First-principles data

[LDA] polar orthorhombic (Pca21) HfO2 with Ga on 9.38% of the cation sites and V on 9.38% of the cation sites, stress-free, one quasi-random Hf26Ga3V3O64 cell, single domain, axis 1 the long one and 3 along the polarization as counted from fluorite (remark: not checked against measurements; uncertain, as one strain is very soft): piezoelectric charge coefficient (d31) = -2.2 pm/V, piezoelectric charge coefficient (d32) = -3.9 pm/V, piezoelectric charge coefficient (d15) = -2.2 pm/V, piezoelectric charge coefficient (d24) = 9.1 pm/V
[PBEsol] aluminum- and gadolinium-doped Pca2_1 HfO₂ with the two dopants on 6.25% and 6.25% of the cation sites respectively and 3.12% of the O sites vacant for charge compensation, zero stress, single Hf₂₈Al₂Gd₂O₆₂ SQS, single domain, axis 1 ∥ long axis, axis 3 ∥ P (fluorite reference) (remark: not checked against measurements; the polar phase is strongly distorted; uncertain, as one strain is very soft): piezoelectric charge coefficient (d31) = -40.9 pm/V, piezoelectric charge coefficient (d32) = -29.8 pm/V, piezoelectric charge coefficient (d15) = 133.4 pm/V, piezoelectric charge coefficient (d24) = 61.6 pm/V